Simulation summary

## InAlSb2 in Pm
DFT-LDA results
calculated largest E_g near the Fermi energy: 0.623 eV
calculated energy gap between occupied and unoccupied states: 0.623 eV

## SrCrNiP₂ in I4̄m2, Co substitutional on Cr, 1 in every 5 substituted
HSE results
D(E) averaged from about 0.4 eV below to about 0.4 eV above E_F: 0.305 states/eV per atom

## CaLa₂ZrO₆ in R3̄, (112̄0) facet, t_film = 11.9 Å
GGA-PBEsol results
γ_surf: 0.94 J m⁻²

## Ag₂In in Cmcm, (001) facet, t_film = 9.6 Å
HSE results
D(E) averaged from about 0.2 eV below to about 0.2 eV above E_F: 0.305 states/eV per atom

## CrMn3Te8 in R-3m, sheet, 2 layers
rVV10 results
calculated E_gap: 0.00 eV

## V₃Co₁₃ in Amm2, neutral missing Co atom (site 7 of 7), 32-atom host supercell
WC results
remark: doubtful
D(E) averaged from about 0.4 eV below to about 0.4 eV above E_F: 1.274 states/eV per atom
total magnetization of the cell: 20.35 μB
highest spin magnetic moment among all atomic sites: 1.441 μB

## Ba₄IrO₆ in R3̄c, Rb substitutional on Ba (8-fold site), 1 in every 16 substituted
HSE results
calculated largest E_g near the Fermi energy: 1.266 eV
calculated energy gap between occupied and unoccupied states: 0.111 eV
total magnetization of the cell: 5 μB
highest spin magnetic moment among all atomic sites: 0.796 μB

## MoVSe₂Te₂ in P3m1
r2SCAN+rVV10 results
unit-cell edge length a: 3.447 Å
c lattice constant: 13.50 Å

## TiPt₈ in I4/mmm, Li substitutional on Pt (next to 11 Pt and 1 Ti), dopant: Li, 6.25%
r²SCAN results
D(E) averaged from about 0.4 eV below to about 0.4 eV above E_F: 0.695 states/eV per atom

## Ti₅Mn₄Cu in P4/mmm, (110) facet, t_film = 8.4 Å
GGA-PBEsol results
⟨d_NN⟩: 2.466 Å
geometric slab thickness excluding atomic radii: 6.374 Å
smallest interatomic separation: 2.393 Å

## CsSnBi in P6₃mc, (112̄0) facet, t_film = 9.2 Å
HSEsol results
remark: doubtful: it includes the strain energy of another functional's geometry
γ_surf: 0.37 J m⁻²

## V₂MoPd, (110) film, approximately 11 Å thick, with Ni on the outermost Pd sites
HSE results
calculated E_gap: 0.00 eV